[r²SCAN] Fe2NiPd9 (P4/mmm): formation energy = -0.10 eV/atom
[r²SCAN] strontium platinum gallium germanide (SrPt₂GaGe) (P4/nmm): formation energy = -0.88 eV/atom
[r²SCAN] cesium lithium copper fluoride (Cs₂LiCu₃F₁₂) (R-3m): formation energy = -2.22 eV/atom
[r²SCAN] Zr-Zn-Al compound Zr₃Zn₃Al₂ (Cmcm): formation energy = -0.42 eV/atom
[r²SCAN] CaScAl2 (P4/mmm): formation energy = -0.33 eV/atom
[r²SCAN] Y-Pd-Pt-Al compound Y₂Pd₃PtAl₄ (P-4m2): formation energy = -0.96 eV/atom
[r²SCAN+rVV10] Ba₂K₄GeP₄ (Cc): formation energy = -0.77 eV/atom
[r²SCAN] Ca5Ag6In (Immm): formation energy = -0.27 eV/atom